compound & space group & case & theory & remark & substitution energy [eV] \\
\hline
Y$_2$TeSe & #194 & P-for-Se substitution, 1 out of 8 & HSE06 & - & -0.38 \\
Mg$_2$Cd$_3$Se$_5$ & #119 & I-for-Se substitution (site 1 of 3), 1 out of 25 & r²SCAN & - & 1.38 \\
Ti$_2$Sn & #63 & In-for-Sn substitution, 1 out of 12 & r²SCAN & - & 0.45 \\
LaCN2F & Cmcm & P substituting for N, 1 in 20 & BEEF-vdW & doubtful: it includes the strain energy of another functional's geometry & 2.68 \\
Ti$_2$Mo$_3$Si$_4$ & #14 & As-for-Si substitution (next to 4 Mo, 1 Si and 4 Ti), 1 out of 16 & r²SCAN & - & 0.55 \\
divanadium pentoxide (V$_2$O$_5$) & #2 & Ca-for-vanadium substitution (5-fold site), 1 out of 8 & r²SCAN+rVV10 & doubtful: it includes the strain energy of another functional's geometry & 5.01 \\
Heusler Co2MnGa & Fm-3m & Ti substituting for Ga, 1 in 8 & PBEsol & - & -0.15 \\
alpha-GeSe & Pnma & Zn substituting for Ge, 1 in 16 & HSE06 & doubtful: it includes the strain energy of another functional's geometry & -0.56 \\
Ag3PO4 & R3c & As substituting for P, 1 in 8 & HSE06 & doubtful: it includes the strain energy of another functional's geometry & 3.84 \\
SrAu$_8$Ag$_3$ & #8 & Li-for-Ag substitution (next to 3 Ag, 12 Au and 1 Sr), 1 out of 9 & HSE06 & doubtful: it includes the strain energy of another functional's geometry & -0.89 \\
V2Mo2Ge3Si5 & Amm2 & Ti substituting for V (next to 3 Ge and 7 Si), 1 in 6 & LDA & doubtful: it includes the strain energy of another functional's geometry & -0.20 \\
Ti$_3$GaCN & #164 & Ge-for-Ga substitution, 1 out of 8 & HSE06 & - & -0.11 \\
Y$_3$AuZn$_2$ & #164 & Cd-for-Au substitution, 1 out of 6 & r²SCAN & - & 1.14 \\
WC-type molybdenum monocarbide & - & Au-for-Mo substitution, 1 out of 18 & vdW-DF3-opt2 & - & 5.04 \\
α-Sr$_2$VO$_4$ & - & Lu-for-Sr substitution, 1 out of 10 & r²SCAN+D3(BJ) & doubtful: it includes the strain energy of another functional's geometry & -1.08 \\
La$_2$CrAl$_3$ & #194 & Mn-for-Cr substitution, 1 out of 6 & SevenNet-l3i5 (machine-learned potential) & - & -0.34 \\